First-principles data

Task: estimate the GFN1-xTB (tight binding) result for 2H-Si0.5Ge0.5.
Answer: energy per atom referenced to the I-4m2 structure -407.8 meV atom⁻¹

Q: What does r2SCAN give for PbSi [P63mc] (remark: doubtful: it includes the strain energy of another functional's geometry)?
A: The energy per atom referenced to the I-4m2 structure is -172.2 meV atom⁻¹.

Task: estimate the rev-vdW-DF2 result for ordered Sn0.5Ge0.5 [P63/mmc] (remark: doubtful: it includes the strain energy of another functional's geometry).
Answer: energy per atom referenced to the I-4m2 structure 38.37 meV atom⁻¹

Task: estimate the PBEsol result for GeSb2Se4 [R-3m] (remark: doubtful: it includes the strain energy of another functional's geometry).
Answer: energy per atom referenced to the I-4m2 structure 87.33 meV atom⁻¹